harmonic transition-state theory on RPBE//rev-vdW-DF2 predicts that the reaction SiCl2N(C(CH3)(NCH3))(CH3)* → Me-amd* + SiCl2* on Ni/Si-terminated NiSi(010) (axes b < a < c) (Me-amd: N,N'-dimethylacetamidinate) has a base-10 logarithm of the forward reaction rate constant in s⁻¹ at 200 °C of 9.8, a base-10 logarithm of the forward reaction rate constant in s⁻¹ at 300 °C of 10.5, a base-10 logarithm of the forward reaction rate constant in s⁻¹ at 400 °C of 10.9 and a log10 of the reverse rate constant in s⁻¹ at 300 °C, per site at unit coverages of 1.0.